Computed values

compound & system & theory & remark & result \\
\hline
initially clean, siloxane-terminated α-quartz SiO$_2$(0001) surface after adsorption of 7.0 HBr molecules per nm² & 1.44 nm² slab cell & r2SCAN+rVV10 & a rebuilt layer, which a real surface needn't reach & total number of ruptured back bonds in the cell 22 \\
splitting of surface-bound IrO(acac) into IrO* and acac* at Ir(211) & acac: acetylacetonate & harmonic transition-state theory on RPBE//rev-vdW-DF2 & the barrier may be too low, as DFT didn't follow the whole path & log10(k$_f$/s⁻¹) at 200 °C 8.9; log10(k$_f$/s⁻¹) at 300 °C 9.5; log10(k$_f$/s⁻¹) at 400 °C 10.0; log10 of the site-normalized backward rate constant in s⁻¹ at unit coverages, 300 °C -0.2 \\